Calculated properties

- orthorhombic lanthanum lutetium oxide: DFT-r2SCAN r2SCAN electronic dielectric constant 4.37
- SnGe4O9 (C2): DFT-r2SCAN r2SCAN electronic dielectric constant 3.73